Computed values

Crystal; Theory; Remark; Standard deviation over sites of the filled Kohn-Sham defect level (charge -1, as a hydroxyl beside two trapped electrons) [eV]
interstitial H in amorphous In-Si-Zn oxide (In:Si:Zn = 3:1:2); HSE06 (relaxed in HSE06); "a learned potential made the glass; not checked against measurements; leaves out levels buried in the valence band; some of its traps are shallow in r2SCAN, and may ionise in a larger cell"; 0.38
interstitial H in amorphous In-Hf oxide (In:Hf = 5:1); HISS; "a learned potential made the glass; not checked against measurements; leaves out levels buried in the valence band; some of its traps are shallow in r2SCAN, and may ionise in a larger cell"; 0.40